DFT results

Q: What does GGA-PBEsol give for IrTi2 in I4/mmm?
A: The bulk resistivity at room temperature is 8.8 micro-ohm cm.

Q: What does GGA-PBEsol give for AlLa4Mg in P4/mmm (remark: doubtful)?
A: The electronic DOS in a window of about ±0.2 eV centered on the Fermi energy is 1.261 states/eV per atom.

Task: estimate the r2SCAN meta-GGA result for AgIn2PSe2 in I-4m2 (+1% biaxial strain in the (001) plane) (remark: without LO-TO splitting).
Answer: highest Γ-point phonon frequency 307 cm-1

Q: What does GGA-PBEsol give for Rb3RhF6 in R-3?
A: The calculated density is 4.234 g/cc, the mean distance to the closest neighbouring atom is 2.218 Å, the a-axis lattice constant is 6.551 Å, the lattice parameter c is 14.98 Å and the average distance from Rb to its 6 nearest neighbors is 2.803 Å.